Simulation summary

crystal; space group; system; theory; remark; formation enthalpy [eV atom⁻¹]
ordered EuSe0.5Te0.5; P4/mmm; -; r2SCAN+rVV10; doubtful: it includes the strain energy of another functional's geometry; -2.12
CoNiSi2Ge2; R3m; (2,2) superlattice; DFT (PBEsol); -; -0.37